{"compound": "the reaction W(CO)4* → W(CO)3* + CO* on Si-terminated tetragonal WSi2(112)", "method": "harmonic transition-state theory on r2SCAN+rVV10//rev-vdW-DF2", "remark": "the same calculation in rev-vdW-DF2 missed its lab check on barriers; no saddle, as the path falls straight to the products", "log10 k_fwd (s⁻¹) at 200 °C": 10.0, "log10 k_fwd (s⁻¹) at 300 °C": 10.6, "log10 k_fwd (s⁻¹) at 400 °C": 11.0, "300 °C reverse rate constant per site at unit coverages, log10(k/s⁻¹)": 8.5}